Computed values

- SiO2 (P3121), α-quartz structure, in biaxial tension in (0001), equal strains in the plane, free along its normal: RPBE mean in-plane true stress (at 8% biaxial strain) 10.5 GPa, mean in-plane true stress (at 10% biaxial strain) 13.3 GPa, mean in-plane true stress (at 12% biaxial strain) 16.1 GPa, mean in-plane true stress (at 14% biaxial strain) 18.9 GPa, mean in-plane true stress (at 16% biaxial strain) 21.6 GPa, mean in-plane true stress (at 18% biaxial strain) 24.4 GPa
- cubic aluminum (Al) (Fm-3m), stretched equally in all directions within (111), thickness unconstrained: r2SCAN meta-GGA mean in-plane true stress (at 12% biaxial strain) 8.43 GPa, mean in-plane true stress (at 13% biaxial strain) 8.28 GPa, mean in-plane true stress (at 14% biaxial strain) 8.00 GPa
- monoclinic gallium oxide (Ga2O3) (C2/m), β-Ga2O3 prototype, lattice parameters b < c < a, monoclinic angle β = 104°, equal biaxial tensile strains in (100), σ⊥ = 0: r2SCAN meta-GGA mean in-plane true stress (at 0.8% biaxial strain) 2.02 GPa, mean in-plane true stress (at 2% biaxial strain) 4.89 GPa, mean in-plane true stress (at 4% biaxial strain) 9.21 GPa, mean in-plane true stress (at 6% biaxial strain) 12.9 GPa
- TaN (P-6m2), WC-type structure, in biaxial tension in (0001), equal strains in the plane, free along its normal: RPBE mean in-plane true stress (at 12% biaxial strain) 53.5 GPa, mean in-plane true stress (at 14% biaxial strain) 56.8 GPa
- cubic carbon (C) (Fd-3m), stretched equally in all directions within (100), thickness unconstrained: GGA-PBEsol mean in-plane true stress (at 12% biaxial strain) 90.4 GPa, mean in-plane true stress (at 14% biaxial strain) 98.0 GPa, mean in-plane true stress (at 16% biaxial strain) 103.9 GPa, mean in-plane true stress (at 18% biaxial strain) 108.3 GPa, mean in-plane true stress (at 20% biaxial strain) 111.5 GPa, mean in-plane true stress (at 22% biaxial strain) 113.6 GPa
- orthorhombic titanium disilicide (TiSi2) (Fddd), C54 structure, axes b < a < c, in biaxial tension in (010), equal strains in the plane, free along its normal: RPBE mean in-plane true stress (at 0.8% biaxial strain) 2.67 GPa, mean in-plane true stress (at 2% biaxial strain) 6.27 GPa, mean in-plane true stress (at 4% biaxial strain) 11.2 GPa, mean in-plane true stress (at 6% biaxial strain) 14.9 GPa, mean in-plane true stress (at 8% biaxial strain) 17.5 GPa
- hexagonal aluminum nitride (AlN) (P63mc), wurtzite, equibiaxial tensile strain in the (0001) plane, out-of-plane stress relaxed: GGA-PBEsol (remark: past the peak, where the crystal may have given way) mean in-plane true stress (at 7.2% biaxial strain) 20.4 GPa
- rhombohedral alumina (Al2O3) (R-3c), corundum structure, equibiaxial tensile strain in the (10-10) plane, out-of-plane stress relaxed: r2SCAN meta-GGA (remark: past the first instability in r2SCAN) mean in-plane true stress (at 12% biaxial strain) 5.62 GPa
- cubic rhodium (Rh) (Fm-3m), stretched equally in all directions within (110), thickness unconstrained: GGA-PBEsol mean in-plane true stress (at 0.8% biaxial strain) 4.81 GPa, mean in-plane true stress (at 2% biaxial strain) 11.4 GPa, mean in-plane true stress (at 4% biaxial strain) 20.6 GPa, mean in-plane true stress (at 6% biaxial strain) 27.7 GPa, mean in-plane true stress (at 8% biaxial strain) 33.0 GPa
- tetragonal tungsten disilicide (WSi2) (I4/mmm), C11b-type structure, isotropic in-plane tensile strain in (001), perpendicular lattice spacing optimized: GGA-PBEsol mean in-plane true stress (at 12% biaxial strain) 36.7 GPa
- Ir (Fm-3m), in biaxial tension in (100), equal strains in the plane, free along its normal: RPBE (remark: past the first instability in r2SCAN) mean in-plane true stress (at 8% biaxial strain) 31.0 GPa, mean in-plane true stress (at 10% biaxial strain) 33.9 GPa, mean in-plane true stress (at 11.1% biaxial strain) 34.5 GPa, mean in-plane true stress (at 12% biaxial strain) 34.2 GPa, mean in-plane true stress (at 12.5% biaxial strain) 33.4 GPa, mean in-plane true stress (at 13% biaxial strain) 32.2 GPa
- tetragonal molybdenum disilicide (MoSi2) (I4/mmm), C11b-type structure, isotropic in-plane tensile strain in (001), perpendicular lattice spacing optimized: GGA-PBEsol mean in-plane true stress (at 12% biaxial strain) 34.0 GPa, mean in-plane true stress (at 14% biaxial strain) 35.2 GPa, mean in-plane true stress (at 16% biaxial strain) 35.4 GPa, mean in-plane true stress (at 18% biaxial strain) 34.9 GPa, mean in-plane true stress (at 20% biaxial strain) 33.9 GPa
- cubic germanium (Ge) (Fd-3m), stretched equally in all directions within (110), thickness unconstrained: GGA-PBEsol mean in-plane true stress (at 0.8% biaxial strain) 1.21 GPa, mean in-plane true stress (at 2% biaxial strain) 2.88 GPa, mean in-plane true stress (at 4% biaxial strain) 5.31 GPa, mean in-plane true stress (at 6% biaxial strain) 7.26 GPa, mean in-plane true stress (at 8% biaxial strain) 8.75 GPa, mean in-plane true stress (at 10% biaxial strain) 9.93 GPa